Simulation summary

## Tl3CaCdTa3O14 (space group R-3m)
r2SCAN+rVV10 results
magnetic moment per atom: 0.00 μB per atom

## As4H4S6 (space group P-1)
r2SCAN+rVV10 results
magnetic moment per atom: 0.00 μB per atom

## AcAl4 (space group I4/mmm)
PBEsol results
density: 5.08 g/cc
energy above the convex hull of competing phases: -18 meV per atom
density of states at the Fermi energy: 0.48 per eV per atom

## NaNi2Sr2Zn (space group P-3m1)
r2SCAN+rVV10 results
density: 3.64 g/cc
cohesive energy per atom: 2.85 eV atom⁻¹
density of states at the Fermi energy: 0.717 per eV per atom